Computed values

KAuTeSe₂ [C2/c, No. 15]; DFT-PBEsol (remark: without LO-TO splitting); highest-frequency Γ mode without LO–TO splitting: 230 1/cm
Sr2Lu2O5 [P4/mmm]; DFT-PBEsol (remark: doubtful: the cell is unstable against strain in DFT); stiffness matrix element C11: 147.5 GPa; stiffness matrix element C12: 163.8 GPa; stiffness matrix element C13: 64.61 GPa; stiffness matrix element C33: 135.7 GPa; stiffness matrix element C44: 32.71 GPa
GeSiCSn [I2₁2₁2₁, No. 24]; hybrid DFT (HSE06); CBM effective mass: 0.32 m_e
Cd₃WN₄ [I4̄2m, No. 121]; MACE-MPA-0 (machine-learned potential); heat of formation: 0.0 eV atom⁻¹
Y₆WO₁₂ [R3̄, No. 148], at 12 gigapascals; MN15-L; median energy of optical excitations: 9.781 eV
SrHfGe₂O₆ [F4̄3m, No. 216], using the SrHfPb₂O₆ cell parameters; TASK (remark: doubtful); hole effective mass mh* harmonically averaged over directions: 1.496 m_e
C4H9Cl2F3O3PSeSb [P21/c], on the lattice of C4H9Cl2F3O3PSSb; optB88-vdW; calculated band gap: 3.2 eV
C₁₆H₁₁IO [P1, No. 1]; r²SCAN+D4; average volume per atom: 11 Å³/atom